DFT results

According to r²SCAN with HSE06's shift, amorphous HfO2-TiO2-SiO2 (molar ratio 50:26:24) (remark: a learned potential made the glass) has a theoretical Tauc gap energy ET of 4.293 eV and a refractive index n at λ = 633 nm of 2.023.
At the HSE level, Cd incorporated on the La site (CdLa) in amorphous La40O60 (mean value for the sites sampled) (remark: this method failed its lab check; a learned potential made the glass) shows a trap level Et − Ev (0/−) of 0.94 eV and a trap depth Ec − Et (0/−) of 3.81 eV.